vysotskite (PdS) in P42/m by HSE06+D3 => calculated bandgap 0.9 eV [observed: band gap = 1.6 eV (approximate, n-type)]